Q: What does r²SCAN give for ordered Mg₁.₅Hg₀.₅Au in #123?
A: The volume is 18.4 Å^3/atom.

Task: estimate the Boltzmann equation in r2SCAN+U result for orthoferrite SmFeO₃ in #62 (remark: without scattering by spins).
Answer: r2SCAN+U Boltzmann-transport phonon thermal conductivity anisotropy factor (highest/lowest direction) at T = 600 K 1.15, lowest directional κL at 600 K (r2SCAN+U, phonon BTE) 2.92 W m⁻¹ K⁻¹ and average κ_lat (r2SCAN+U, 600 K) 3.17 W m⁻¹ K⁻¹

Q: What does G0W0@r2SCAN give for K₂Zn₃SiAs₄ in #21?
A: The G0W0 Fermi surface complexity factor for electrons is 1.6, the G0W0 electron effective mass along the lightest direction is 0.18 m0, the G0W0 electron effective mass along the heaviest direction is 1.91 m0, the assured G₀W₀ conduction-band complexity factor is 1.6 and the assured electron DOS mass mde from one-shot GW is 0.36 m0.

Task: estimate the r²SCAN result for SrTi₂O₅ (100) in #62.
Answer: ionization potential 5.57 eV

Task: estimate the PBEsol, with HSE06's band energies result for Al5As3Se3 in Pmm2.
Answer: acoustic phonon contribution to electron resistivity (to the nearest 5%) 10 %, electron momentum relaxation time 41 fs, electron mobility μe along the most favorable axis, from full electron–phonon matrix elements 190 cm2/V·s, thermopower magnitude at an electron density of 10¹⁸ cm⁻³ from the same model 400 μV K⁻¹, m*_DOS (electrons, HSE06 bands) 0.59 m0 and acoustic-phonon share of the inverse hole mobility 1/μh (nearest 5%) 5 %

Q: What does r2SCAN+rVV10 give for Ta₅Rh in #12?
A: The volume is 17.0 Å^3/atom.

Task: estimate the vdW-DF3-opt2 result for Pb₃CdSe₄ in #221.
Answer: volume 27.8 Å^3/atom

Task: estimate the r²SCAN result for copper selenophosphate in #121.
Answer: density 5.46 g/cm3, signed distance to the hull of all other phases (positive above) -14 meV atom⁻¹ and crystal binding energy relative to isolated atoms 3.35 eV atom⁻¹

Task: estimate the Boltzmann equation in r2SCAN, with Sn's mass set to 5.2 result for TiSn2O4 in P42/mbc (temperature: 300, mass of: Sn, mass: 5.2).
Answer: r2SCAN Boltzmann-transport lattice thermal conductivity κ_lat at 300 K, averaged over x, y and z, with the mass of one element artificially changed 5.34 W m⁻¹ K⁻¹, lattice thermal conductivity along the most conductive direction at 300 K (BTE, r2SCAN, atomic mass of one element changed) 8.72 W m⁻¹ K⁻¹, lattice thermal conductivity along the least conductive direction at 300 K (BTE, r2SCAN, one element's atomic mass modified) 3.65 W m⁻¹ K⁻¹, lattice thermal conductivity anisotropy κ_max/κ_min at 300 K with one element's mass changed (BTE, r2SCAN) 2.39, mean phonon thermal conductivity of the isotopically pure crystal at 300 K from the Boltzmann transport equation in r2SCAN, with the mass of one element altered 5.39 W m⁻¹ K⁻¹ and average phonon linewidth-to-frequency ratio at 300 K from the r2SCAN Boltzmann transport equation with the mass of one element modified 5.91 %

Task: estimate the AMSET without the carriers' screening of phonons (r2SCAN's bands fitted to HSE06's, with spin-orbit coupling) result for ordered SnTe₀.₂₅S₀.₇₅ in #6 (temperature: 600, bands: hse06, carriers: electrons, doping: 19).
Answer: electron mobility at 600 K (AMSET) 35 cm2/V·s, AMSET-calculated n-type mobility at 600 K along the axis with the second-highest mobility 25 cm2/V·s, polar optical phonon (POP) fraction of intrinsic electron scattering at 600 K 93 %, intrinsic electron–polar-phonon scattering rate at 600 K 97.8 per ps, μe (n = 10¹⁹ cm⁻³, 600 K, AMSET) 32 cm2/V·s and electrical conductivity at an electron concentration of 10¹⁹ cm⁻³ and 600 K (AMSET) 52 S/cm

Task: estimate the Meep, on r2SCAN with the gap of HSE06 result for K2Hg3Ge2Se8 in Aea2.
Answer: efficiency η of a metalens zone (λ = 532 nm) 73.4 %

Task: estimate the optB86b-vdW result for Ta₅B₁₂ in #166 (no spin).
Answer: volume 9.4 Å^3/atom